[rev-vdW-DF2] the reaction AlHI2* → AlHI* + I* on Al/Cu-terminated θ-CuAl2(101) (remark: this method puts whole depositions too far uphill): reaction energy (each species adsorbed separately) = -0.13 eV
[r²SCAN+rVV10] clean InP(110) surface, etch step SF4(g) → 2 F (each on 1 In) + SF2 (on 1 P) (SF4 breaking its S-F bond), periodic surface cell, 1.47 nm² in area (remark: not checked against measurements): reaction energy (from the separated reactants to the product) = -1.61 eV
[rev-vdW-DF2] the reaction Ir(CH2CHCHCH2)(Cp)* + O* → Ir(Cp)* + CH2CHCH(CH2)O* on Ir(100) (remark: this method puts whole depositions too far uphill): reaction energy (each species adsorbed separately) = -3.72 eV
[r²SCAN+rVV10] clean InAs(110) surface, etch step (*AsF)(*F)2InF → the surface without it + InF3(g) (InF3 leaving; once the site has reacted with 3 F2), periodic surface cell, 1.57 nm² in area (remark: not checked against measurements): reaction energy (to the separated products) = 2.22 eV, desorption energy of the gaseous product = 2.23 eV
[rev-vdW-DF2] Si₃H₈* → SiH₃SiH₂* + SiH₃* on tetragonal WSi₂(112) (Si-terminated) with 4.8 CH₃/nm² preadsorbed, slab area 1.24 × 10⁻¹⁴ cm² per cell (remark: not checked against measurements; the layer rearranges into a higher form than its reference, and a lower one may exist): reaction energy (each species adsorbed separately) = 0.46 eV
[r²SCAN+rVV10//rev-vdW-DF2] the reaction RhCl* → Rh* + Cl* on Rh(100) (remark: this method puts whole depositions too far uphill): reaction energy (each species adsorbed separately) = -0.38 eV
[r²SCAN+rVV10//rev-vdW-DF2] the reaction AlH2I* → AlHI* + H* on Al-terminated NiAl(100) (remark: this method puts whole depositions too far uphill): reaction energy (each species adsorbed separately) = -0.05 eV
[optB88-vdW//rev-vdW-DF2] reaction Ta((CH3)3CN)(N(CH3)2)(NH3)* → Ta((CH3)3CN)(N(CH3)2)(NH2)* + H* on N-terminated ε-TaN(10-11) (remark: this method puts whole depositions too far uphill): reaction energy (each species adsorbed separately) = -1.45 eV